Within optB88-vdW//rev-vdW-DF2, the reaction HCOOH* + Cl* → HCOO* + HCl* on the Mo(110) surface (remark: the same calculation in rev-vdW-DF2 missed its lab check) is found to have an activation barrier from the separately adsorbed reactants of 1.41 eV.
Within RPBE//rev-vdW-DF2, the reaction CH3C(C)C(CH)(CH3)O* + O* → CH3C(C)C(C)(CH3)O* + OH* on the Ru(0001) surface is found to have an activation barrier from the separately adsorbed reactants of 1.49 eV.